Simulation summary

low-pressure Mg3BN3, Mg-site vanadium (3-fold site), 1/24 substitution by PBE0 (remark: doubtful) => calculated largest eigenvalue gap in the neighborhood of the Fermi level 1.680 eV